r²SCAN-D4//ωB97X-D3(BJ) gives the gas-phase dissociative electron attachment e⁻ + Ta(NtBu)Br3 → TaBr3 + NtBu⁻ (remark: not checked against measurements; a ground state's spin is unsure) a thermochemical threshold energy at 0 K of 5.98 eV. r2SCAN gives a freestanding 0.21-nm-thick (110)-oriented thin film of RhAl (No. 221) (1 monolayer) (remark: magnetic here, unlike the bulk, perhaps spuriously) a largest atomic magnetic moment of 0.58 μB, a lowest atomic magnetic moment (negative if opposed to the largest) of -0.01 μB and a net sum of the atomic magnetic moments (per 2-atom cell) of 0.57 μB.